Calculated properties

[r2SCAN+U] Mg6CoO8 (magnesium cobalt oxide) (Fm-3m, #225): density = 3.81 g/cm^3, energy above the convex hull of competing phases = -1 meV atom⁻¹
[DFT-r2SCAN] Zr3TiBe2B6 (zirconium titanium beryllium boride) (P6/mmm, #191): bulk modulus K = 206 GPa